Calculated properties

DFT (PBE) predicts that the (001) surface plane of NaCl-type tin monophosphide (22.4 Å film) has a mean NN distance of 2.739 angstrom, a film thickness measured between the outermost atomic centers of 19.55 angstrom and a min. internuclear distance of 2.695 angstrom. DFT-LDA gives the (110) surface of ZrSnS4 [Imma] (5.1 Å film) a mean NN distance of 2.423 angstrom, a film thickness measured between the outermost atomic centers of 3.052 angstrom and a min. internuclear distance of 2.399 angstrom. DFT (PBE) gives the (110) surface plane of LaNO₄ [No. 141] (5.0 Å film) a mean NN distance of 1.564 angstrom, a film thickness measured between the outermost atomic centers of 4.182 angstrom and a min. internuclear distance of 1.303 angstrom. rev-vdW-DF2 predicts that a 2D sheet of GeSb₂Se₄ [No. 160] (1 layer) has a mean NN distance of 2.784 angstrom, a thickness t measured between outermost atomic centres of 10.55 angstrom and an a of 3.989 angstrom. PBE+D3(BJ) predicts that a 2D sheet of SbGaSe₂Te [No. 160] (2 layers) has a mean NN distance of 2.764 angstrom, a thickness t measured between outermost atomic centres of 16.08 angstrom and a mean interlayer distance of 9.462 angstrom. DFT (PBEsol) gives the (100) surface plane of TiNiGe [No. 62] (12.3 Å film) a mean NN distance of 2.372 angstrom, a film thickness measured between the outermost atomic centers of 11.44 angstrom and a min. internuclear distance of 2.254 angstrom. DFT (PBE) gives the (001) surface plane of rocksalt silver chloride (16.9 Å film) a mean NN distance of 2.780 angstrom, a film thickness measured between the outermost atomic centers of 14.15 angstrom and a min. internuclear distance of 2.745 angstrom. rev-vdW-DF2 predicts that a sheet of Fe2SSe [P4mm] (3 layers) (remark: doubtful) has a mean NN distance of 2.194 angstrom, a thickness t measured between outermost atomic centres of 13.11 angstrom and a mean interlayer distance of 5.248 angstrom. DFT (PBEsol) gives the (11-20) surface of PtCdAl4 [R-3m] (4.3 Å film) a mean NN distance of 2.527 angstrom, a film thickness measured between the outermost atomic centers of 3.187 angstrom and a min. internuclear distance of 2.429 angstrom. DFT (PBEsol) predicts that the (112̄0) surface plane of RuCoNiAl₆ [No. 156] (6.0 Å film) has a mean NN distance of 2.407 angstrom, a film thickness measured between the outermost atomic centers of 4.273 angstrom and a min. internuclear distance of 2.368 angstrom. DFT-LDA gives the (11-20) surface of rhombohedral Al4C3 [R-3m] (6.6 Å film) a mean NN distance of 1.937 angstrom, a film thickness measured between the outermost atomic centers of 5.112 angstrom and a min. internuclear distance of 1.908 angstrom. DFT (r2SCAN) predicts that the (101) surface plane of RuNiSi₄ [No. 123] (9.5 Å film) has a mean NN distance of 2.327 angstrom, a film thickness measured between the outermost atomic centers of 7.710 angstrom and a min. internuclear distance of 2.275 angstrom. DFT (PBEsol) predicts that the (100) surface plane of PtNi₂Al₃ [No. 65] (8.3 Å film) has a mean NN distance of 2.467 angstrom, a film thickness measured between the outermost atomic centers of 6.312 angstrom and a min. internuclear distance of 2.401 angstrom. DFT (PBE) gives the (010) surface plane of GaAl₂P₂As [No. 44] (11.8 Å film) a mean NN distance of 2.380 angstrom, a film thickness measured between the outermost atomic centers of 10.29 angstrom and a min. internuclear distance of 2.344 angstrom. DFT (PBEsol) gives the (010) surface of orthorhombic PtSi [Pnma] (5.4 Å film) a mean NN distance of 2.374 angstrom, a film thickness measured between the outermost atomic centers of 3.493 angstrom and a min. internuclear distance of 2.358 angstrom. DFT-LDA predicts that the (001) surface plane of PtNiSiGe [No. 4] (14.1 Å film) has a mean NN distance of 2.320 angstrom, a film thickness measured between the outermost atomic centers of 12.62 angstrom and a min. internuclear distance of 2.182 angstrom. DFT (PBE) predicts that the (100) surface plane of Mg₂CaSn₂S₅ [No. 139] (4.0 Å film) has a mean NN distance of 2.551 angstrom, a film thickness measured between the outermost atomic centers of 2.968 angstrom and a min. internuclear distance of 2.404 angstrom. DFT (PBEsol) gives the (010) surface of HfZrN2 [C2/m] (6.4 Å film) a mean NN distance of 2.143 angstrom, a film thickness measured between the outermost atomic centers of 4.645 angstrom and a min. internuclear distance of 2.101 angstrom. DFT (PBE) gives the (001) surface of stishovite (SiO2) [P42/mnm] (5.4 Å film) a mean NN distance of 1.682 angstrom and a min. internuclear distance of 1.682 angstrom. DFT (PBEsol) predicts that the (100) surface plane of ordered Hf₀.₅Ti₀.₅O₂ [No. 51] (3.9 Å film) has a mean NN distance of 1.898 angstrom, a film thickness measured between the outermost atomic centers of 2.410 angstrom and a min. internuclear distance of 1.775 angstrom. DFT (PBEsol) predicts that the (100) surface plane of Zr₂N [No. 136] (5.4 Å film) has a mean NN distance of 2.184 angstrom, a film thickness measured between the outermost atomic centers of 4.106 angstrom and a min. internuclear distance of 2.123 angstrom. DFT (PBEsol) predicts that the (001) surface plane of body-centered tetragonal indium (11.3 Å film) has a mean NN distance of 3.318 angstrom and a film thickness measured between the outermost atomic centers of 9.249 angstrom. DFT (PBEsol) predicts that the (112̄0) surface plane of AlCo [No. 187] (5.4 Å film) has a mean NN distance of 2.356 angstrom, a film thickness measured between the outermost atomic centers of 4.296 angstrom and a min. internuclear distance of 2.337 angstrom. PBE+D3(BJ) predicts that a sheet of GeSSe [P3m1] (2 layers) has a mean NN distance of 2.478 angstrom, a thickness t measured between outermost atomic centres of 8.859 angstrom and a mean interlayer distance of 5.987 angstrom.